When the (10-11) surface of Ag2Ca4Ga (No. 166) (slab thickness = 8.8 Å) is calculated with r2SCAN+rVV10, the work function is 2.8 eV. We ran r²SCAN on the (100) surface of Pd3Ag4 (Immm) (5.6 Å film) and found that its work function is 4.5 eV. We ran HSE06 on the (100) surface of CGe2Si2 (No. 44) (slab thickness = 7.1 Å) (remark: doubtful: the cells may differ in a second way, such as a distortion that only some of them made, so their differences needn't come from the stated change) and found that its work function is 4.4 eV. We ran SOGGA on the (11-20) surface of Ir2NiPd (No. 166) (slab thickness = 4.0 Å) and found that its work function is 4.8 eV. We ran r²SCAN on a (110) film of MnFe3PtPd (about 8 Å thick (on the ordered crystal's own axes)) (remark: doubtful) and found that its work function is 4.8 eV. We ran HSE06 on the (110) surface of Fe5PdPt4 (No. 123) (slab thickness = 5.7 Å) and found that its work function is 4.7 eV. We ran rVV10 on a 2D sheet of Nb3Te8V (No. 166) (1L) (remark: not the ground state) and found that its work function is 4.8 eV. We ran PBEsol on the (100) surface of YMnPdSi2 (I-4m2) (8.0 Å film) (remark: doubtful) and found that its work function is 4.2 eV. We ran WC on the (101) surface of PtTi4Zn (No. 123) (slab thickness = 8.9 Å) and found that its work function is 3.2 eV. When the (110) surface of Mg2Sc3Ni2 (Cmmm) (7.2 Å film) is calculated with HSE06, the work function is 3.6 eV. When the (110) surface of GaNi2SbZr2 (No. 122) (slab thickness = 6.3 Å) is calculated with PBEsol, the work function is 4.0 eV. When the (10-10) surface of Ca3Sn (No. 194) (slab thickness = 12.3 Å) is calculated with HSE06, the work function is 2.9 eV. When a 2D sheet of MoNbSe6W (No. 8) (2 ML) is calculated with r2SCAN+D3(BJ)-ATM, the work function is 5.5 eV. We ran HSE06 on the (100) surface of GeY (No. 62) (slab thickness = 15.8 Å) and found that its work function is 2.3 eV. We ran HSE06 on the (11-20) surface of Ba2MgSn6 (No. 164) (slab thickness = 10.4 Å) and found that its work function is 3.9 eV. We ran SG4 on the (100) surface of Au2SnSrZn (No. 119) (slab thickness = 6.6 Å) and found that its work function is 3.7 eV. When the (10-10) surface of LaRhGa (P-62m) (12.3 Å film) is calculated with PBEsol, the work function is 2.7 eV. We ran r2SCAN+SOC on the (001) surface of Pd8Zn2As (Immm) (13.2 Å film) and found that its work function is 4.9 eV. When the (100) surface of CaCu2Mg2 (No. 139) (slab thickness = 6.2 Å) is calculated with PBEsol, the work function is 3.5 eV. When the (110) surface of CoPd2Pt2 (No. 139) (slab thickness = 3.8 Å) is calculated with PBEsol, the work function is 5.4 eV. When a (101)-oriented film of CuIn4Ni (approx. thickness: 7 Å, orientation: {111} (parent cubic basis), substitution: Sn for outermost In) is calculated with PBEsol, the work function is 4.4 eV. We ran optB88-vdW on the (100) surface of Pt7Si2Zr (No. 139) (slab thickness = 4.0 Å) and found that its work function is 5.2 eV. We ran r2SCAN+rVV10+SOC on the (10-10) surface of Mo2Ti (No. 164) (slab thickness = 7.6 Å) and found that its work function is 4.1 eV. When the (110) surface of Ni2W (No. 71) (slab thickness = 8.5 Å) is calculated with HISS, the work function is 5.1 eV. We ran vdW-DF2 on the (10-10) surface of Sc8Te (No. 189) (slab thickness = 21.7 Å) and found that its work function is 3.6 eV. When the (100) surface of SnTe3 (No. 129) (slab thickness = 8.8 Å) is calculated with PBEsol (remark: doubtful: the cells may differ in a second way, such as a distortion that only some of them made, so their differences needn't come from the stated change), the work function is 4.5 eV. We ran r²SCAN on the (11-20) surface of 3R-CaGe2 (R-3m) (5.9 Å film) and found that its work function is 3.6 eV. We ran r²SCAN on a (111)-oriented film of In2Pd (thickness ≈ 7 Å, Zn substituted for the outermost In) and found that its work function is 4.2 eV. When the (110) surface of Au3Pd4 (No. 71) (slab thickness = 11.4 Å) is calculated with BEEF-vdW, the work function is 5.5 eV. When the (010) surface of BaLa5Sb6 (No. 12) (slab thickness = 20.8 Å) is calculated with BLYP (remark: doubtful: the cells may differ in a second way, such as a distortion that only some of them made, so their differences needn't come from the stated change), the work function is 3.0 eV. When the (11-20) surface of Al3Cu2Rh (No. 164) (slab thickness = 4.2 Å) is calculated with SOGGA, the work function is 4.8 eV. We ran r2SCAN+rVV10 on the (001) surface of Rh3Ni2CuAl6 (C2/m) (12.4 Å film) and found that its work function is 4.9 eV.